Calculated properties

With ωB97X-D3(BJ), we obtain for the transition state of the gas-phase reaction MoF6 + Si(CH3)(OSiH3)3 → Mo(CH3)F5 + SiF(OSiH3)3 (singlet path; second reactant: a molecular model of a methyl; surface modeled: a low-k organosilicate) a Mo-F distance (breaking bond) of 2.02 Å, a Mo-F Mayer bond order (breaking bond) of 0.49, a Si-C distance (breaking bond) of 2.08 Å, a Si-C Mayer bond order (breaking bond) of 0.52, a Mo-C distance (forming bond) of 2.37 Å and a Mo-C Mayer bond order (forming bond) of 0.73.
With ωB97X-D3(BJ), we obtain for the gas-phase insertion MoOF4 + SiF2 → MoO(SiF3)F3 a Mo-F distance (broken bond, in the product) of 3.34 Å, a Mo-F Mayer bond order (broken bond, in the product) of 0.02, a Mo-Si distance (new bond in the product) of 2.54 Å, a Mo-Si Mayer bond order (new bond in the product) of 0.89, a Si-F distance (new bond in the product) of 1.58 Å and a Si-F Mayer bond order (new bond in the product) of 1.17.
With ωB97X-D3(BJ), we obtain for gaseous MoF5Cl (name: chloropentafluoromolybdenum) a Mo-F distance (center to ligand) of 1.820 Å, a Mo-Cl distance of 2.239 Å, a smallest Cl-Mo-F angle of 91 degrees, a largest Cl-Mo-F angle of 180 degrees, a smallest F-Mo-F angle of 89 degrees and a largest F-Mo-F angle of 177 degrees.
With ωB97X-D3(BJ), we obtain for the transition state of the gas-phase reaction MoOF4 + Si(NH2)4 → MoO(NHSi(NH2)3)F3 + HF (singlet path; second reactant: a molecular model of an amino group; surface modeled: silicon nitride) a Mo-F distance (breaking bond) of 2.33 Å, a Mo-F Mayer bond order (breaking bond) of 0.37, a H-N distance (breaking bond) of 1.34 Å, a H-N Mayer bond order (breaking bond) of 0.34, a Mo-N distance (forming bond) of 2.05 Å and a Mo-N Mayer bond order (forming bond) of 0.82.
Calculations on the prereactive complex in the gas-phase abstraction reaction of MoOF4 with CH3 forming MoOF3 and CH3F (2S+1 = 2) with ωB97X-D3(BJ) yield a Mo-F distance (bond that the reaction breaks) of 1.84 Å, a Mo-F Mayer bond order (bond that the reaction breaks) of 0.90, a C-F distance (bond that the reaction forms) of 3.00 Å and a C-F Mayer bond order (bond that the reaction forms) of 0.00.
Calculations on gaseous MoFCl (name: chlorofluoromolybdenum) with ωB97X-D3(BJ) yield a Mo-F distance of 1.877 Å, a Mo-Cl distance of 2.269 Å and a Cl-Mo-F angle of 132 degrees.
Calculations on the product complex of the gas-phase abstraction MoF6 + SiH3 → MoF5 + SiH3F (doublet) with ωB97X-D3(BJ) yield a Mo-F distance (bond that the reaction breaks) of 2.28 Å, a Mo-F Mayer bond order (bond that the reaction breaks) of 0.20, a Si-F distance (bond that the reaction forms) of 1.66 Å and a Si-F Mayer bond order (bond that the reaction forms) of 0.81.
With ωB97X-D3(BJ), we obtain for the gas-phase reaction MoF6 + Si(NH2)(OSiH3)3 → Mo(NHSi(OSiH3)3)F5 + HF (second reactant: a molecular model of an amino group on oxide; surface modeled: silicon oxynitride) a Mo-F distance (reacting bond in the first reactant) of 1.82 Å, a Mo-F Mayer bond order (reacting bond in the first reactant) of 0.97, a Hirshfeld charge on the Mo in the first reactant of 1.15 e, a H-N distance (reacting bond in the second reactant) of 1.01 Å and a H-N Mayer bond order (reacting bond in the second reactant) of 0.93.
Calculations on the gas-phase protolysis MoF6 + (CH3)3CNH2 → Mo((CH3)3CNH)F5 + HF with ωB97X-D3(BJ) yield a Mo-F distance (reacting bond in the first reactant) of 1.82 Å, a Mo-F Mayer bond order (reacting bond in the first reactant) of 0.97, a Hirshfeld charge on the Mo in the first reactant of 1.15 e, a H-N distance (reacting bond in the second reactant) of 1.02 Å and a H-N Mayer bond order (reacting bond in the second reactant) of 0.99.
Calculations on gaseous MoF4(NH2)⁺ (singlet, cation of: amidotetrafluoromolybdenum) with ωB97X-D3(BJ) yield a Mo-F distance (center to ligand) of 1.792 Å, a Mo-N distance of 1.846 Å, a smallest F-Mo-F angle of 93 degrees, a largest F-Mo-F angle of 169 degrees, a smallest F-Mo-N angle of 84 degrees and a largest F-Mo-N angle of 117 degrees.
With ωB97X-D3(BJ), we obtain for gaseous MoF2Cl (name: chlorodifluoromolybdenum) a Mo-F distance (center to ligand) of 1.852 Å, a Mo-Cl distance of 2.250 Å, a smallest Cl-Mo-F angle of 119 degrees, a largest Cl-Mo-F angle of 120 degrees and a F-Mo-F angle of 121 degrees.
Calculations on the insertion MoF5(g) + SiCl2(g) → Mo(SiCl2F)F4(g) with ωB97X-D3(BJ) yield a Mo-F distance (broken bond, in the product) of 3.45 Å, a Mo-F Mayer bond order (broken bond, in the product) of 0.00, a Mo-Si distance (new bond in the product) of 2.50 Å, a Mo-Si Mayer bond order (new bond in the product) of 0.95, a Si-F distance (new bond in the product) of 1.58 Å and a Si-F Mayer bond order (new bond in the product) of 1.21.